{"compound": "KCoMnAs2", "space_group": "I-4m2, #119", "system": "(100)-oriented surface, 7.6 Å thick", "method": "r2SCAN meta-GGA", "remark": "doubtful", "density of states N(E) averaged over approximately E_F ± 0.2 eV [states/eV per atom]": 0.340, "spin polarisation in the vicinity of the Fermi level [%]": 31.39, "largest local magnetic moment (spin contribution) [Bohr magnetons]": 3.473}